crystal  space group  system  method  result
ordered InP0.5As0.5  P3m1  S_As defect (site 2 of 3), substituted fraction x = 1/9  DFT (LDA)  unit-cell edge length a 4.200 angstrom; cell parameter along the c axis 20.54 angstrom; average distance from the dopant site to its 4 nearest neighbors 2.608 angstrom; volume change per atom 0.171 %
A15 Ta3Sb  -  Si_Sb defect, substituted fraction x = 1/8  DFT-PBE  unit-cell edge length a 5.280 angstrom; average distance from the dopant site to its 12 nearest neighbors 2.885 angstrom; volume change per atom -1.119 %
ZnSiN2  P3m1  C substituting for N (next to 1 Si), under +3.6% of biaxial strain in the (0001) plane (on the ordered crystal's own axes), 1 in 18  DFT-PBEsol  unit-cell edge length a 3.153 angstrom; cell parameter along the c axis 5.150 angstrom; average distance from the dopant atom to the nearest neighboring atom 1.751 angstrom; volume change per atom 0.451 %
ordered Sn0.5Ge0.5O2  Cmmm  -  DFT-PBEsol  unit-cell edge length a 6.450 angstrom; lattice parameter b 6.562 angstrom; cell parameter along the c axis 3.060 angstrom; crystallographic density D_x 6.547 g/cm³; ⟨d_NN⟩ 1.929 angstrom; shortest interatomic contact 1.883 angstrom